Computed values

PBE0 run on CaMgGe (#189), uniaxially strained by +2.4% along [0001], zero transverse strain (remark: doubtful: the run may have ended in a false, metastable or unconverged electronic or spin state) finished: theoretical band gap = 0.5 eV